Computed values

When rhombohedral caesium hexafluoroosmate(V) (CsOsF$_6$) in R$\bar{3}$m is calculated with HSE06, the maximum atom-resolved spin moment is 1.487 μ_B and the median optical transition energy E$_{med}$ is 11.73 eV. When the (100) orthorhombic Ba$_3$In$_2$Ge$_2$ surface in Immm (11.2 Å film) is calculated with MS-B86bl, the density of states within about 0.2 eV of the Fermi energy is 0.996 states/eV per atom. When cubic MgYScAl in F$\bar{4}$3m is calculated with PET-OMAD-S (machine-learned potential), the Voigt–Reuss–Hill shear modulus is 33.88 GPa, the E$_{Hill}$ is 84.43 GPa, the elastic tensor component C$_{11}$ is 74.02 GPa, the elastic tensor component C$_{12}$ is 46.15 GPa, the elastic tensor component C$_{44}$ is 60.48 GPa and the Poisson's ratio (Hill) is 0.246. When the (010) surface of Ca2N2I in C2/c (6.1 Å film) is calculated with LDA (remark: doubtful: it includes the strain energy of another functional's geometry), the specific surface energy is 0.72 J m⁻².